Calculated properties

Q: What does r2SCAN+rVV10 give for the band of the symmetric As-H stretch of AsH2 bonded to Si (mixed with the Si-H stretch of SiH bonded to three Si; one mode per cell) at the reacting site after the step AsH3(g) → AsH2* + H* (at two bonded surface atoms (bare Si and bare Si)) on (110)-oriented silicon with hydrogen surface termination outside the reaction site (lateral cell size 1.3 nm²) (remark: the product may have lower forms)?
A: The harmonic vibrational wavenumber ν̃ is 2165 cm^-1, the anharmonic vibrational frequency in the Morse approximation is 2087 cm^-1 and the harmonic frequency with H replaced by D is 1543 cm^-1.

Q: What does optB88-vdW//PBE0-D3(BJ) give for the gas-phase reaction Al(MeCp)(CH3)2 → AlH(CH3)2 + cyclo[C(CH2)CHCHCHCH] (remark: the same calculation in ωB97M-V missed its lab check)?
A: The reaction enthalpy at 298 K is 169.6 kJ/mol.